Computed values

DFT (LDA) predicts that MoPt2-type WPt2 has a N(E) within ~0.4 eV of EF of 0.510 states/eV per atom.

DFT (LDA) predicts that Ta2NbW5 [Pmm2] has a N(E) within ~0.4 eV of EF of 0.805 states/eV per atom.